r2SCAN gives Ni1 Sc1 Si3(131) in Cmmm, #65 (no spin) a work function of 4.40 eV.
PBE gives K1 Ni4 Se2(010) in Cmmm, #65 a work function of 1.43 eV.
PBE predicts that Ba1 Pb1 Y1(001) in I4/mmm, #139 has a work function of 2.09 eV.
r2SCAN predicts that Al3 Ba1 Ir3(001) in P4/nmm, #129 has a work function of 1.86 eV.
r2SCAN+rVV10 gives the (311) surface of Hf3Mo in Fm-3m a work function of 3.54 eV.
r2SCAN+rVV10 predicts that the (001) surface of ZrBiH in P4/nmm has a work function of 4.18 eV.
r2SCAN gives Al1 La1 Ni1(10-10) in P-62m, #189 (no spin) a work function of 2.43 eV.
r2SCAN predicts that the (111) surface of Pd2ZrIn in Fm-3m has a work function of 4.55 eV.
r2SCAN+rVV10 gives the (100) surface of SrPtBe in P213 a work function of 2.63 eV.
PBE predicts that In5 Pt2(010) in Cmcm, #63 has a work function of 3.70 eV.
r2SCAN gives the (001) surface of Mo2N3 in C2/m a work function of 7.15 eV.
PBE gives the (103) surface of BaIr2Al2 in P4/nmm a work function of 3.45 eV.
r2SCAN gives Ac1 Al1 Ge1(110) in I41md, #109 a work function of 3.33 eV.
r2SCAN+rVV10 gives H1 La1 Ni1 Sn1(001) in Pnma, #62 (no spin) a work function of 2.36 eV.
r2SCAN gives the (010) surface of Nb3Os2CuSn3 in Cc a work function of 4.42 eV.
r2SCAN predicts that Al12 W1(211) in Im-3, #204 has a work function of 4.23 eV.
r2SCAN+rVV10 gives the (0001) surface of Pa2N2Te in P-3m1 a work function of 4.62 eV.
r2SCAN gives Au3 K1 Sn3(012) in Pmmn, #59 a work function of 4.00 eV.
r2SCAN predicts that Er3 Pt4(3-2-12) in R-3, #148 has a work function of 3.70 eV.
PBE gives Rh1 Ti2(101) in I4/mmm, #139 a work function of 3.31 eV.
PBE predicts that Ag2 La1 Si2(101) in I4/mmm, #139 has a work function of 2.63 eV.
PBE predicts that the (110) surface of Hf2CuSb3 in P-4m2 has a work function of 4.42 eV.
PBE predicts that the (110) surface of CsCl-type IrGa in Pm-3m has a work function of 4.94 eV.
PBE predicts that the (111) surface of ThPt in Cmcm has a work function of 3.25 eV.
PBE predicts that Ge1 Li2 Sr1(010) in Pmmn, #59 has a work function of 2.67 eV.
r2SCAN predicts that Ag1 Ba2 Pt1(101) in P21/m, #11 has a work function of 1.92 eV.
r2SCAN+rVV10 gives Au1 Hf2 Re1(331) in Fm-3m, #225 a work function of 4.16 eV.
r2SCAN predicts that Ag3 Sb1(001) in Pmmn, #59 has a work function of 4.50 eV.
r2SCAN+rVV10 gives the (101) surface of α-Ta5Si3 in I4/mcm a work function of 4.23 eV.
r2SCAN gives the (0001) surface of Hf2Pb2B in P-3m1 a work function of 4.89 eV.
r2SCAN gives the (100) surface of BaNiSi in Pnma (no spin) a work function of 3.33 eV.
r2SCAN+rVV10 gives Cl1 Se3 W1(111) in P-1, #2 a work function of 5.25 eV.